| Compound | Space group | experiment | Method | Result |
|---|---|---|---|---|
| Li3ScAs2 (lithium scandium arsenide) | P-3m1 | - | r²SCAN | density ρ 3.74 g/cm^3; energy relative to the most stable decomposition products 25 meV atom⁻¹; cohesive energy E_c 3.47 eV per atom |
| Co-Ru-Al compound CoRuAl2 | Fm-3m | - | r²SCAN | density ρ 7.21 g/cm^3; energy relative to the most stable decomposition products -16 meV atom⁻¹; cohesive energy E_c 5.19 eV per atom; electronic DOS g(E_F) 0.32 per eV per atom |
| K2C2O4 | Cmmm | - | r²SCAN | density ρ 2.38 g/cm^3; cohesive energy E_c 5.21 eV per atom |
| K2MgSnI6 | P312 | - | r²SCAN+rVV10 | density ρ 3.74 g/cm^3; energy relative to the most stable decomposition products 51 meV atom⁻¹; cohesive energy E_c 2.74 eV per atom |
| RbCu2Br3 | Cmcm | - | r²SCAN+rVV10 | density ρ 4.62 g/cm^3; energy relative to the most stable decomposition products 5 meV atom⁻¹; cohesive energy E_c 3.15 eV per atom |
| BiTh2N2 (bismuth thorium nitride) | I4/mmm | density 10.3 g/cm³ (U2N2Sb type, body-centered tetragonal, X-ray density) | r²SCAN+rVV10 | density ρ 10.10 g/cm^3; energy relative to the most stable decomposition products -162 meV atom⁻¹; cohesive energy E_c 6.72 eV per atom; electronic DOS g(E_F) 0.16 per eV per atom |
| MoAsTe2 | P-3m1 | - | rev-vdW-DF2 | density ρ 6.97 g/cm^3; energy relative to the most stable decomposition products 9 meV atom⁻¹ |
| Ir2AlSi2 (iridium aluminum silicide) | P-3m1 | - | r²SCAN+rVV10 | density ρ 10.66 g/cm^3; energy relative to the most stable decomposition products 131 meV atom⁻¹; cohesive energy E_c 6.35 eV per atom; electronic DOS g(E_F) 0.23 per eV per atom |
| BaSr3H4I4 | P4mm | - | r²SCAN+rVV10 | density ρ 4.83 g/cm^3; energy relative to the most stable decomposition products 11 meV atom⁻¹; cohesive energy E_c 3.33 eV per atom |
| SrAuGe3 (strontium gold germanide) | I4mm | - | r²SCAN | density ρ 7.69 g/cm^3; energy relative to the most stable decomposition products 47 meV atom⁻¹; cohesive energy E_c 3.78 eV per atom; electronic DOS g(E_F) 0.25 per eV per atom |
| orthorhombic CaCl2 | Pnnm | density 2.15 g/cm³ (given as specific gravity), cohesive energy 4.17 eV per atom (heats of formation) | r²SCAN | density ρ 2.19 g/cm^3; energy relative to the most stable decomposition products -252 meV atom⁻¹; cohesive energy E_c 4.30 eV per atom |
| GeSb2 | Pnma | - | r²SCAN | density ρ 5.81 g/cm^3; energy relative to the most stable decomposition products 70 meV atom⁻¹; cohesive energy E_c 2.92 eV per atom; electronic DOS g(E_F) 0.10 per eV per atom |